DFT results

r²SCAN+rVV10 predicts that the band of the O-C stretch of CH3 bonded to O (3 modes per cell) at the reacting site after the step N-H* + Hf(OMe)4 → N-Hf(OMe)3* + MeOH on β-Si3N4(0001) with NH2 and NH coverages of 6.0 and 6.0 nm⁻² (1.5 nm² surface cell) (remark: such values missed their lab check in r2SCAN+rVV10; the product may have lower forms) has a harmonic wavenumber of the band's lowest mode of 1109 cm-1, a harmonic wavenumber of the band's highest mode of 1141 cm-1, a harmonic wavenumber (as seen by a field normal to the surface) of 1137 cm-1 and a harmonic wavenumber (as seen by a field parallel to the surface) of 1111 cm-1.
r²SCAN+rVV10 gives the band of the Si-O stretch of OH bonded to Si (mixed with the motion of the slab's own bonds; 3 modes per cell) on amorphous SiO2 with a surface OH density of 4.1 nm⁻² (1.5 nm² surface cell) (remark: such values missed their lab check in r2SCAN+rVV10; one small patch, and a learned potential made the glass) a harmonic wavenumber of the band's lowest mode of 926 cm-1, a harmonic wavenumber of the band's highest mode of 962 cm-1, a harmonic wavenumber (as seen by a field normal to the surface) of 949 cm-1 and a harmonic wavenumber (as seen by a field parallel to the surface) of 929 cm-1.
r²SCAN+rVV10 gives the band of the scissor of CH2 bonded to C and N (mixed with the antisymmetric deformation of CH3 bonded to C; antisymmetric deformation of CH3 bonded to N; 3 modes per cell) at the reacting site after the step N-H* + Hf(NEtMe)4 → N-Hf(NEtMe)3* + HNEtMe on AlN(10-10) with all Al on-top sites singly occupied by NH2 and all N on-top sites by H (0.9 nm² surface cell) (remark: noisy force constants; the product may have lower forms) a harmonic wavenumber of the band's lowest mode of 1464 cm-1 and a harmonic wavenumber of the band's highest mode of 1490 cm-1.
r²SCAN+rVV10 predicts that the band of the bend of OH bonded to Si (2 modes per cell) at the reacting site after the step O-H* + SiMe3(NMe2) → O-SiMe3* + HNMe2 on 4H-SiC(0001) surface with each topmost Si atom terminated by one OH group (1.0 nm² surface cell) (remark: an idealized termination; the product may have lower forms) has a harmonic wavenumber of the band's lowest mode of 934 cm-1 and a harmonic wavenumber of the band's highest mode of 954 cm-1.
r²SCAN+rVV10 predicts that the band of the bend of SiH bonded to three Si (4 modes per cell) at the reacting site after the step SiH3Cl(g) → SiH3* + Cl* (at two bonded surface atoms (bare Si and bare Si)) on otherwise H-saturated Si(110) surface (1.3 nm² surface cell) (remark: the product may have lower forms) has a harmonic wavenumber of the band's lowest mode of 599 cm-1 and a harmonic wavenumber of the band's highest mode of 660 cm-1.
r²SCAN+rVV10 gives the band of the bend of OH bonded to two Al (the 3rd highest in wavenumber of 4 such; 2 modes per cell) at the reacting site after the step O-H* + MoOCl4 → O-MoOCl3* + HCl on α-Al2O3(0001) (hydroxylated, bridging OH: 15.3 nm⁻²) (1.4 nm² surface cell) (remark: such values missed their lab check in r2SCAN+rVV10; the product may have lower forms; less sure, as it couples to atoms that were held) a harmonic wavenumber of the band's lowest mode of 835 cm-1 and a harmonic wavenumber of the band's highest mode of 853 cm-1.
r²SCAN+rVV10 gives the band of the umbrella of CH3 bonded to N (mixed with the antisymmetric deformation of CH3 bonded to N; 7 modes per cell) at the reacting site after the step Si-H* + Hf(NMe2)4 → Si-Hf(NMe2)3* + HNMe2 on hydrogen-covered (100) face of Si0.5Ge0.5 (2×1 phase, one H bound to each dimer atom) (1.2 nm² surface cell) (remark: one random arrangement of the alloy; the product may have lower forms) a harmonic wavenumber of the band's lowest mode of 1421 cm-1, a harmonic wavenumber of the band's highest mode of 1456 cm-1, a harmonic wavenumber (as seen by a field normal to the surface) of 1451 cm-1 and a harmonic wavenumber (as seen by a field parallel to the surface) of 1444 cm-1.
r²SCAN+rVV10 predicts that the band of the bend of GeH bonded to three Ge (4 modes per cell) at the reacting site before the step GeH3* → GeH* + H2(g) (at two bonded surface atoms (Ge-GeH3 and Ge-H)) on otherwise H-saturated Ge(110) surface (1.4 nm² surface cell) has a harmonic wavenumber of the band's lowest mode of 562 cm-1 and a harmonic wavenumber of the band's highest mode of 577 cm-1.